Task: estimate the r²SCAN+rVV10 result for the band of the wag of CH2 bonded to C and N (mixed with the umbrella of CH3 bonded to C; 3 modes per cell) at the reacting site after the step O-H* + Hf(NEtMe)4 → O-Hf(NEtMe)3* + HNEtMe on Ge(100)-2×1 saturated with one OH and one H per dimer (OH groups aligned on one side of the row) (1.3 nm² cell) (remark: the product may have lower forms).
Answer: share of the assigned vibration in the band 51 %

Task: estimate the r²SCAN result for a Ga atom (neighbours O at 1.92, 1.94, 1.96, 2.01 and 2.02 Å; nearest metal Ga at 3.00 Å; 3.81 Å from the defect) at an O vacancy (charge +1; the missing O was bonded to 2 Ga and 1 Zn; nearest metals Ga at 1.6 Å, Ga at 1.7 Å, Zn at 2.2 Å, Ga at 2.9 Å and Ga at 3.2 Å) in amorphous GaZnO_x (Ga/Zn = 5/1) (remark: not checked against measurements; a learned potential made the glass; this method's Ga and In couplings were 30 to 70% too small in two measured radicals; the isotropic part lacks core polarization; this form is never the stable one in HSE06).
Answer: ⁶⁹Ga isotropic HFC constant 75.1 MHz, principal value of A(⁶⁹Ga) with the smallest magnitude 72.1 MHz, ⁶⁹Ga hyperfine principal value (intermediate in magnitude) 73.0 MHz and ⁶⁹Ga hyperfine principal value (largest in magnitude) 80.2 MHz

Q: What does optB88-vdW//r²SCAN+rVV10 give for a full inhibitor layer of HCOOH (bound by HCOOH → CHO2* + ½ H2) on bare Ru(0001) (1.57 nm² cell, 7.6 molecules per nm²) (remark: r2SCAN+rVV10 missed its lab check on layers' densities and losses)?
A: The average ΔE of reaction per molecule is -1.45 eV and the re-adsorption reaction energy of the least strongly bound molecule is -1.12 eV.

Q: What does r²SCAN give for W on Si's site in a stack of amorphous SiO2 between W(110) electrodes with 1.8 more O per nm² (2.2 Å from the electrode's outer plane at interface 1, at a site bonded to 4 O, 8.8×10¹³ per cm²) (remark: one site in one model; the defect moves or rebonds away from this site; includes another atom's leaving its site; unstable Bader basins)?
A: The defect-to-electrode electron transfer (Bader charge analysis) is -0.10 and the tungsten Bader charge is 1.87 e.